Simulation summary

hexagonal lanthanum oxide, O_i-Zr_La associate, charge +2, spin 1/2, about C1 symmetry, nucleus: La with 8 O at 2.30 to 2.88 Å, 2.88 Å from the atom with the most spin by DD-PBE0 on HSE06 geometries (remark: the isotropic part lacks core polarization) => isotropic hyperfine constant a_iso of ¹³⁹La -13.9 MHz, ¹³⁹La dipolar hyperfine term A_dip (A∥ = A_iso + 2A_dip) -1.66 MHz